We ran r2SCAN+SOC on KNaPb7 in P3m1, trigonal and found that its DOS within ~0.2 eV of EF is 0.595 states/eV per atom.
We ran vdW-DF-C09 on NbRu in P4/mmm, tetragonal (under an applied pressure of 15 GPa) (remark: doubtful: the average over energy may be far from the value at the Fermi level itself, and can even change the other way) and found that its DOS within ~0.2 eV of EF is 1.101 states/eV per atom.
When WCu in R-3m (-0.75% biaxial strain in the (0001) plane) is calculated with GGA-PBE, the calculated energy band gap is 0.00 eV.
When TiHf2VO8 in Pmmm (on the lattice of TiHf2NbO8) is calculated with r²SCAN, the largest local spin magnetic moment μ_spin is 1.033 Bohr magnetons.
We ran GGA-PBE on Te2MoO9 in Cmmm and found that its mean atomic volume is 15.0 Å³ per atom.
When AlIn in R-3m is calculated with GGA-PBEsol, the mean atomic volume is 21.2 Å³ per atom.
When YSc2AlN4 in Cm is calculated with LDA (remark: doubtful: the gap is so narrow that the bands may be inverted), the hole effective mass (harmonic mean over directions) is 0.480 m0.
We ran GGA-PBEsol on HfS8Sn3 in Cmmm, orthorhombic (under an applied pressure of 1.5 GPa) and found that its mean atomic volume is 21.8 Å³ per atom.